At the r²SCAN level, an a-La$_{0.8}$Ga$_{0.2}$O$_{1.5}$ gate dielectric on GaN (remark: a learned potential made the glass) shows an insulator density of 5.896 g/cm³ and an insulator's optical permittivity of 4.000. At the r2SCAN with HSE06 band edges level, Zr3Ir on ZnO(0001) (remark: this method failed its lab check) shows an electron barrier of 0.02 eV and a hole barrier of 2.48 eV. According to r²SCAN, As substituting for Ge or Si at the CoSi$_{2}$(001)/Si$_{0.5}$Ge$_{0.5}$(001) interface (0.81 x 10^14 cm^-2) (remark: a nearly equal site gives another shift; the contact is strongly strained; an idealized interface; this method failed its lab check) has a segregation energy (from the interior of Si0.5Ge0.5) of -0.73 eV and a segregation energy (from the interior of CoSi2) of -0.73 eV. At the r2SCAN+rVV10 with HSE06 band edges level, cubic PbS(100) grown on hexagonal MoSe$_{2}$(0001) shows a valence offset (film less substrate) of 0.90 eV. According to r2SCAN+rVV10, the cubic BaMoO$_{3}$(100)/cubic ZnGa$_{2}$O$_{4}$(100) interface has a shortest distance across of 1.77 Å and an interface dipole of -2.32 eV. According to r2SCAN+rVV10 with HSE06 band edges, F-43m YNiBi(110) on F-43m TiPtSn(110) has a valence offset (film less substrate) of 0.25 eV and a conduction offset (film less substrate) of -0.74 eV. At the HSE06 + spin-orbit coupling level, InAs/In$_{0.3125}$Al$_{0.6875}$As$_{0.375}$Sb$_{0.625}$ on GaSb(001) shows an electron barrier from the first layer into the second of 1.176 eV, a hole barrier from the first layer into the second of -0.146 eV, a calculated first layer's gap of 0.263 eV and a calculated second layer's gap of 1.292 eV. At the r2SCAN+rVV10 level, the orthorhombic CaNb₂O₄(010)/rhombohedral LiCoO₂(0001) interface shows a work of separation of 2.62 J/m², a shortest distance across of 2.03 Å and an interface dipole of 0.78 eV.